First-principles data

r2SCAN meta-GGA predicts that the (10-10) surface plane of hexagonal Al3 Ru1 Ta2 in P6_3/mmc, No. 194 (film 13.3 angstroms in thickness) has a work function of 4.13 eV. r2SCAN meta-GGA predicts that a neutral S-site vacancy (site 1 of 3) in a sheet of ordered VSnS1.5Se2.5 (36-atom supercell) (remark: doubtful) has a work function of 5.68 eV. DFT (PBEsol) predicts that the (001) surface plane of orthorhombic Co1 Cu5 Y6 in Immm, No. 71 (film 14.4 angstroms in thickness) has a work function of 3.21 eV. r2SCAN meta-GGA predicts that a (110) film of V5Cr3 (about 8 Å thick, with Mo for the outermost Cr) has a work function of 4.91 eV.